First-principles data

Mn2As5P3 (space group P1, No. 1)
functional: DFT-HSE06
volume per atom: 16.4 Å3/atom

AgCu2AsO4 (space group I-42m, No. 121)
functional: HISS
remark: doubtful: it relaxed to a cell whose proportions differ from the given one's by over 8%
calculated minimum direct band gap: 1.588 eV